1. titanium niobium boride TiNbB2 (Amm2, #38), Zr replacing Ti (Zr(Ti)), 1 of 7 replaced: r2SCAN+D3(BJ) substitution energy 0.74 eV
2. ordered Ge0.5Si0.5O2 (Pc, #7), (010) surface plane, 21.2 Å thick layer: PET-OMAD-S (machine-learned potential) surface energy 1.50 J/m2
3. ordered InP0.5Sb0.5 (R3m, #160), (11-20) surface plane, 8.9 Å thick layer: SevenNet-0 (machine-learned potential) surface energy 0.32 J/m2
4. BiSbSTe2 (R3m, #160), free-standing 2D crystal, N = 2 layers: LDA (remark: doubtful) electron affinity 5.62 eV